DFT results

PdIn (#198) was studied in r²SCAN, where its mean Bader effective charge Q_B of Pd equals -0.58 e and its mean Bader effective charge Q_B of In equals 0.58 e. Within r²SCAN, Cu7Se2S2 (#65) is found to have a mean Bader effective charge Q_B of Cu of 0.46 e, a mean Bader effective charge Q_B of Se of -0.70 e and a mean Bader effective charge Q_B of S of -0.90 e. Sc3RuSi3 (#62) was studied in r²SCAN, where its mean Bader effective charge Q_B of Sc equals 1.52 e, its mean Bader effective charge Q_B of Ru equals -1.42 e and its mean Bader effective charge Q_B of Si equals -1.05 e. La6Mg5Ag (#65) was studied in r²SCAN, where its mean Bader effective charge Q_B of La equals 0.74 e, its mean Bader effective charge Q_B of Mg equals -0.58 e and its mean Bader effective charge Q_B of Ag equals -1.52 e. CaCu2Al2 (#139) was studied in r²SCAN, where its mean Bader effective charge Q_B of Ca equals 1.39 e, its mean Bader effective charge Q_B of Cu equals -1.79 e and its mean Bader effective charge Q_B of Al equals 1.10 e. BaMgPd2 (#59) was studied in r²SCAN, where its mean Bader effective charge Q_B of Ba equals 1.23 e, its mean Bader effective charge Q_B of Mg equals 1.43 e and its mean Bader effective charge Q_B of Pd equals -1.33 e. Within r²SCAN, TiTa2P (#63) is found to have a mean Bader effective charge Q_B of Ti of 1.19 e, a mean Bader effective charge Q_B of Ta of 0.31 e and a mean Bader effective charge Q_B of P of -1.82 e. Within r²SCAN, Ba3PdIn3 (#12) is found to have a mean Bader effective charge Q_B of Ba of 1.14 e, a mean Bader effective charge Q_B of Pd of -1.09 e and a mean Bader effective charge Q_B of In of -0.78 e.